compound & space group & case & theory & remark & ΔE$_{rel}$ at q = +1, initial geometry q = +2 [eV] & Huang–Rhys factor for lattice relaxation after the charge-state change +2 → +1, evaluated in charge state +1 \\
\hline
monoclinic HfO$_2$ & P2$_1$/c, No. 14 & hydrogen–hydrogen defect pair ($\mathrm{H_{i}}$–$\mathrm{H_{i}}$), net spin 0 μB at charge +2 and 1 μB at charge +1 & HISS & one charge is never the lowest (negative U); the pair isn't bound at some charges; from an extrapolated curve; such values missed their lab check & 0.86 & 22 \\